| Crystal | Symmetry | System | Functional | Remark | Result |
|---|---|---|---|---|---|
| RbICl | P-1 | (100) surface, 18.3 Å film | DFT-PBEsol | - | ionization energy 5.29 eV |
| Rb2CuAgZn2S4 | C2/m | - | DFT-PBEsol | - | energy of formation -0.76 eV/atom |
| Nb$_6$CN$_2$ | P$\bar{3}$1m | - | vdW-DF3-opt2 | - | density of states within about 0.2 eV of the Fermi level 0.370 states/eV per atom |
| Rh$_3$Ni | Pmmm | - | DFT (LDA) | doubtful: it includes the strain energy of another functional's geometry | energy of formation 0.04 eV/atom |
| L12 PtCu$_3$ | - | - | DFT-PBEsol | - | density of states within about 0.4 eV of the Fermi level 0.508 states/eV per atom |
| Hf$_2$Zr$_2$SiC$_2$ | Cmcm | - | r2SCAN+SOC | doubtful: it includes the strain energy of another functional's geometry | energy of formation -0.91 eV/atom |
| Al6As5Sb | R3 | neutral As vacancy (site 3 of 3), 48-atom cell | DFT (LDA) | doubtful | net spin moment of the cell 0.433 μB; largest spin moment on one atom 0.023 μB |
| barium silicide (BaSi$_2$) | Pnma | Mo$_{\mathrm{Si}}$ defect (site 1 of 3), site fraction 1/16 | DFT-PBEsol | - | mean distance from the doped site to its 3 nearest neighbours 2.516 Å; change in volume per atom -3.604 % |